Calculations on CH$_{3}$CHOH adsorbate on Ru(0001) with a preadsorbed chd density of 1.9 nm⁻² (1.59 nm² cell, chd: 1,3-cyclohexadiene) with rev-vdW-DF2 (remark: this method missed its lab check on clean surfaces; the clean surface's cell may differ in width) yield a change in adsorption energy from the clean surface (positive if weaker) of 0.14 eV.